DFT results

formula	space group	case	theory	remark	result
near-interface V_O, SiO₂ on the polar faces of GaN	-	3.0 Å into the amorphous SiO2 from interface 1, the Ga face, (0001), of GaN against SiO2, total charge 0, reaction: among the atoms of Si-Si + HF, a step that breaks Ga-F, Si-Si and O-H and forms Ga-H, Si-F and Si-F	r2SCAN+rVV10	one path at one site in one model; not checked against measurements	reaction energy (final less initial state) -1.18 eV
cesium ad-atom on a single freestanding sheet of 2H-phase WSe₂	-	-	HSE06	a shallow level, mostly set by the cell's size; depends on the cell's size; such values missed their lab check	transition level above valence band (+1/0) 1.66 eV; transition level below conduction band (+1/0) 0.41 eV; transition level relative to the vacuum level (+1/0) -3.81 eV
perovskite-type LaLuO₃	-	(110) film at +2% biaxial strain, space group Pnma, pseudocubic axes a ≤ b	r2SCAN+rVV10	this method missed its lab check; r2SCAN+rVV10 missed a lab check of how strain shifts anatase's soft mode	soft-mode frequency along a 130 cm-1; soft-mode frequency along b 130 cm-1; soft-mode frequency along c 90 cm-1; soft-mode share of the ionic permittivity along a 0.21; soft-mode share of the ionic permittivity along b 0.21; soft-mode share of the ionic permittivity along c 0.33
α-Al2O3	R-3c	Si on Al's site next to Zr on Al's site, charge -1, spin 1/2, about C1 symmetry, nucleus: Al with 6 O at 1.73 to 2.03 Å, 2.89 Å from the atom with the most spin	r2SCAN on HSE06 geometries	this charge is never the stable one	quadrupole coupling eQVzz/h of ²⁷Al -10.5 MHz; net spin on the atom (in its Voronoi cell) 0.006 electrons
pristine bixbyite-type In₂O₃(111)	-	C atom (in C3H9Si; bonded to 3 H and Si; C-Si 1.88 Å) of the adsorbed product of the step SiMe3(NMe2) → SiMe3* + NMe2*, coverage 0.56 per nm²	PBEsol ΔSCF on r2SCAN+rVV10 geometries	not checked against measurements; the product may have lower forms	core-level C 1s binding-energy shift (relative to C bonded to 3 H and Si in gaseous SiMe3(NMe2)) -0.20 eV
gallium mononitride (GaN)	-	As–Be defect pair (As_N–Be_Ga), charge 0, spin 1/2, about Cs symmetry, nucleus: Ga with 3 N at 1.92 to 1.94 Å and 1 As at 2.30 Å, 2.3 Å from the atom with the most spin, mean of 2 alike	r2SCAN on HSE06 geometries	-	quadrupole coupling eQVzz/h of ⁶⁹Ga 8.65 MHz; net spin on the atom (in its Voronoi cell) 0.016 electrons
SiO2 on 4H-SiC(1-100)	-	added C atom (bonded to 3 C at 1.48 to 1.56 Å; 1.0 Å into the 4H-SiC from the interface) at interstitial C (charge -1; spin moment 1 μB; 0.9 Å into the 4H-SiC from the interface) in a stack	PBEsol ΔSCF on HSE06 geometries	atoms' shifts narrowly missed their lab check; one small model of the interface; the mean of any spin-split line; includes a wider rearrangement of the stack; atoms move off their sites; includes a move of the unpaired electrons, which photoemission may not show	core-level C 1s binding-energy shift (relative to the mean line inside the 4H-SiC without the defect) 0.72 eV
titanium (Ti)	P6₃/mmc	solute Hf atoms	RPBE on r2SCAN geometries	the same calculation in r2SCAN missed its lab check on differences between solutes; this route is in doubt	equilibrium activation energy of diffusion by vacancies, from its most stable site 2.54 eV
(Ga, Gd)-codoped w-AlN with Ga on 4.17% and Gd on 4.17% of cation sites	-	stress-free, one quasi-random Al44Ga2Gd2N48 cell, single domain	PBEsol	not checked against measurements	elastic constant C11 349 GPa; elastic constant C12 135 GPa; elastic constant C13 110 GPa; elastic constant C33 332 GPa; elastic constant C44 101 GPa
neutral Lu atom interacting with a neutral Ta atom in vacuum	-	lowest electronic state found, spin-unrestricted	scalar-relativistic r2SCAN	spin-contaminated, so the true ground state's may differ	net number of unpaired spins (1.8 Å apart) 0.00
a shorted capacitor of polar (Pca21) ZrO2 (001) between Au(111) electrodes	-	8 cation planes thick, fcc Au strained to fit the film, abrupt single-domain model, polarization counted from cubic fluorite	TASK on r2SCAN+rVV10 geometries	not checked against measurements; an electrode reconstructed	out-of-plane electric field in the film (negative if it opposes the polarization) 1.0 MV/cm
the reaction Rh(CH2CHCH2)2* → Rh(CH2CHCH2)(CH2CHCH)* + H* on Rh(100)	-	-	RPBE//rev-vdW-DF2	this method puts whole depositions too far uphill	reaction energy (each species adsorbed separately) -0.09 eV
niobium(IV) carbide (NbC)	Fm3̄m	Pt substituting for C (Pt_C), rich limits set by the pure elements or spontaneous vacancies, ignoring other compounds	optB86b-vdW on r2SCAN geometries	not checked against measurements	solution energy (Nb-rich, Pt from bulk Pt) 3.18 eV; solution energy (C-rich, Pt from bulk Pt) 3.31 eV
SiC	F-43m	N on C's site at the C core of the 30° Shockley partial, Burgers vector 1/6⟨112⟩, line along ⟨110⟩, glide plane (111), core structure: glide set, with its core atoms paired along the line, one defect per 12.3 Å of line	r2SCAN	-	distance from N to its nearest atom (in the bulk, charge +1) 1.91 Å; Löwdin charge of N (in the bulk, charge +1) -0.86 e
O vacancy in the vicinity of the a-HfO₂/a-La₂O₃ interface	-	4.5 Å into the amorphous La2O3 from interface 2, at a site bonded to 4 La	TASK	one site in one model; the glass itself may hold the carrier; the same calculation in HSE06 missed its lab check	transition level above valence band of amorphous La2O3 (+1/0) 4.06 eV
CH₃CH(CH₃)OH on the (110) surface of molybdenum precovered with 2.9 (CH₃)₃CN species per nm²	-	1.75 nm² cell	rev-vdW-DF2	this method missed its lab check on clean surfaces; the clean surface's cell may differ in width	change in adsorption energy from the clean surface (positive if weaker) 0.57 eV